Computed values

bond scission step Si2H6* → SiH3SiH2* + H* on the Ni/Si-terminated (111) facet of NiSi at an initial coverage of 6.9 Cl* per nm², in-plane cell area 1.16 nm² by harmonic transition-state theory on rev-vdW-DF2 (remark: this method missed its lab check on clean surfaces' barriers; the surface itself rearranges; any barrier to entering the layer is left out) → log10 of the reactive sticking coefficient at 300 °C, neglecting site blocking by the layer -2.2
the reaction CH3CH(CH3)OH* → CH3CH(CH3)O* + H* on Ru(0001) precovered with 5.9 CH3 per nm², 1.02 nm² cell by harmonic transition-state theory on optB88-vdW//rev-vdW-DF2 (remark: the same calculation in rev-vdW-DF2 missed its lab check on clean surfaces' barriers; any barrier to entering the layer is left out; may be too fast, as any rise to the separated fragments isn't counted) → log10 of the reactive sticking coefficient at 300 °C, neglecting site blocking by the layer -0.9
dissociation of adsorbed H2O2 into 2 adsorbed OH on Mo(110) at an O precoverage of 10.7 nm⁻², in-plane cell area 1.12 nm² by harmonic transition-state theory on r2SCAN+rVV10//rev-vdW-DF2 (remark: the same calculation in rev-vdW-DF2 missed its lab check on clean surfaces' barriers; the layer has a lower arrangement that the search missed; any barrier to entering the layer is left out; no saddle, as the path falls straight to the products) → log10 of the reactive sticking coefficient at 300 °C, neglecting site blocking by the layer 0.0
cleavage of SiH3N(CH3)2* into SiH2N(CH3)2* + H* on a tetragonal WSi2(112) slab terminated by Si and pre-covered by 9.6 CO per nm², in-plane cell area 1.24 nm² by harmonic transition-state theory on r2SCAN+rVV10//rev-vdW-DF2 (remark: the same calculation in rev-vdW-DF2 missed its lab check on clean surfaces' barriers; the layer has a lower arrangement that the search missed; the barrier may be far too high, as the path may not begin at the reactant's lowest pose; the saddle has no imaginary mode on a rigid slab; the surface itself rearranges; counts from the reactant's rearranged layer; the search may have missed a lower arrangement of the layer; may include a further rebuilding of the surface; the layer is metastable; any barrier to entering the layer is left out; may be too fast, as any rise to the separated fragments isn't counted) → log10 of the reactive sticking coefficient at 300 °C, neglecting site blocking by the layer -7.8
Ni(CH2CHCH2)2* → Ni(CH2CHCH2)(CH2CHCH)* + H* reaction on Ni-precovered (22.9 Ni/nm²), Ni-terminated δ-Ni2Si(100) with axes b < a < c, in-plane cell area 1.05 nm² by harmonic transition-state theory on RPBE//rev-vdW-DF2 (remark: the program warned about an electronic state; may be too fast, as any rise to the separated fragments isn't counted) → common logarithm of the reaction probability per molecule striking the surface from the gas at 300 °C 0.0
reaction Ti(CH3)2Cp2* → Ti(CH2)(CH3)Cp2* + H* on Si-terminated C54-TiSi2(111) precovered with 2.8 (Cp) per nm², in-plane cell area 1.82 nm² by harmonic transition-state theory on r2SCAN+rVV10//rev-vdW-DF2 (remark: the same calculation in rev-vdW-DF2 missed its lab check on clean surfaces' barriers; the layer rearranges into a higher form than its reference, and a lower one may exist; any barrier to entering the layer is left out; may be too fast, as any rise to the separated fragments isn't counted) → log10 of the reactive sticking coefficient at 300 °C, neglecting site blocking by the layer -7.7
Co(CH2CHCH2)(CO)3* ⟶ Co(CH2CHCH2)(CO)2* + CO* on Co/Si-terminated CoSi(100) with an Cl areal density of 6.4 atoms per nm², in-plane cell area 1.56 nm² by harmonic transition-state theory on r2SCAN+rVV10//rev-vdW-DF2 (remark: the same calculation in rev-vdW-DF2 missed its lab check on clean surfaces' barriers; the barrier may be too high, as the path starts above the reactants' lowest state; the saddle has no imaginary mode on a rigid slab; the surface itself rearranges; the energy of spin polarization is rev-vdW-DF2's; the layer rearranges into a higher form than its reference, and a lower one may exist; the slab's lower magnetic state isn't used; may be too fast, as any rise to the separated fragments isn't counted) → log10 of the reactive sticking coefficient at 300 °C, neglecting site blocking by the layer -10.6
Si3H8(a) → SiH3SiH2SiH2(a) + H(a) on Si-terminated Mo3Si(110) predosed to a coverage of 17.0 O atoms/nm², in-plane cell area 1.35 nm² by harmonic transition-state theory on rev-vdW-DF2 (remark: this method missed its lab check on clean surfaces' barriers; the layer has a lower arrangement that the search missed; the surface itself rearranges; counts from the reactant's rearranged layer; the top may be too high, as its layer is in a higher form than the reactant's; the search may have missed a lower arrangement of the layer; may include a further rebuilding of the surface; a lower path, on which other bonds change too, may exist) → log10 of the reactive sticking coefficient at 300 °C, neglecting site blocking by the layer -9.4